According to r2SCAN, LuCr2Zn4 (I4/mmm, tetragonal) has a net magnetization of 0.00 Bohr magnetons per atom. At the G0W0 with the Bethe-Salpeter equation (from r2SCAN) level, MgBO2F (P21/c, monoclinic) shows a lowest zero-momentum exciton energy E_X (G0W0/BSE) of 10.04 eV and a computed exciton binding energy E_b accounted for in the optical band gap of 0.99 eV.